Calculated properties

crystal	symmetry	system	method	remark	result
Ru(CH2CHCHCH)* → Ru* + CH2CHCHCH* on the Ru(10-11) surface	-	-	RPBE//rev-vdW-DF2	the barrier may be too low, as DFT didn't follow the whole path	reaction barrier measured from the adsorbed reactant 0.94 eV
α-quartz SiO2	P3221	B on Si's site next to interstitial H, in its lowest form at each charge	HSE	the supercell may bias an open shell's anisotropy; not checked against measurements	(+1/0) charge transition level above the VBM at -1.5% hydrostatic volume change 0.100 eV; (+1/0) charge transition level above the VBM at +1.5% hydrostatic volume change 0.037 eV; Fermi level above E_V at which the stable charge state changes between +1 and 0, with -2% biaxial strain in the (001) plane 0.123 eV; thermodynamic transition level (+1/0) relative to the valence band maximum, uniaxial stress along [100] giving -1% strain, energetically preferred orientation 0.058 eV; thermodynamic transition level (+1/0) relative to the valence band maximum, uniaxial stress along [100] giving +1% strain, energetically preferred orientation 0.022 eV
N_O in a-InGaZnO4	-	mean over 3 sites with 2 In + 1 Ga + 1 Zn around the replaced O	HSE	a learned potential made the glass; not checked against measurements, and a related check on crystals missed; a single hole may be bound too weakly	trap depth E_c − E_t (+/0) 0.92 eV; trap depth E_c − E_t (0/-) 0.85 eV; trap level E_t − E_v (+/0) 1.56 eV; trap level E_t − E_v (0/-) 1.63 eV
hydroxylated monoclinic HfO2(-111), with 2.3 terminal OH and 2.3 bridging OH per nm²	-	C atom (in C11H13Hf; bonded to H, 2 C and Hf; one of 10 alike) of the adsorbed product of the step O-H* + HfCp2Me2 → O-Hf(C5H5)2Me* + CH4, coverage 0.76 per nm²	r2SCAN ΔSCF on r2SCAN+rVV10 geometries	not checked against measurements; the product may have lower forms	core-level C 1s binding-energy shift (relative to C bonded to H, 2 C and Hf in gaseous HfCp2Me2) -0.51 eV; initial-state part of the C 1s shift (relative to C bonded to H, 2 C and Hf in gaseous HfCp2Me2) 0.35 eV; final-state (screening) part of the C 1s shift (relative to C bonded to H, 2 C and Hf in gaseous HfCp2Me2) -0.86 eV
silicon	-	complex of a substitutional carbon impurity and carbon at an interstitial site, charge -1, spin 1/2, about C2v symmetry, nucleus: Si with 4 Si at 2.34 to 2.35 Å, 4.43 Å from the atom with the most spin, mean of 4 alike	DD-PBE0 on HSE06 geometries	-	net spin within the atom's Voronoi cell 0.014 electrons
amorphous SiOCN with 11% H (modelled as Si40O40N18C10H14)	-	reaction Si-O + H2 → Si-H + H-O of one molecule with one Si-O bond, at one 1.68 Å bond picked for a low transition state, with the attacked Si bonded to 2 O, 1 N and 1 C, and the leaving O to 2 Si at an angle of 153° to the bond, with the molecule beside it, before it reacts	r2SCAN+rVV10	the glass is a bond-switching model	d(Si–O) between the attacked and leaving atoms 1.68 Å; internuclear distance r between the target silicon and the molecule's hydrogen atom that attacks it 4.95 Å; H(attacking)–H(transferred) distance 0.75 Å; distance of the transferred hydrogen atom from the leaving oxygen atom 5.87 Å
platinum dialuminide	Fm-3m, no. 225	C_i diffusion	r2SCAN+rVV10 on rescaled r2SCAN geometries	not checked against measurements; a lower, broken-up form of the interstitial isn't counted	E_m (3D diffusion, without ZPE) 1.03 eV; migration energy E_m for three-dimensional diffusion including r2SCAN ZPE 0.99 eV
amorphous Al2O3 with 7.2 OH/nm²	-	reaction OH* + benzotriazole → C6H4N3* + H2O, 1.11 nm² cell, gas at 10 Pa	transition-state theory on ωB97M-V//r2SCAN+rVV10	r2SCAN+rVV10 missed its lab check on sticking probabilities; a higher saddle may lie on the way; includes a surface proton's move; one patch of a glass that a learned potential made; other bonds change too; the slab has a lower form	log10 of net reaction events per site per second at 150 °C, disregarding competing reactions 3.5; log10 of net reaction events per site per second at 250 °C, disregarding competing reactions 4.3; log10 of net reaction events per site per second at 350 °C, disregarding competing reactions 4.2; log10 of net reaction events per site per second at 450 °C, disregarding competing reactions 4.0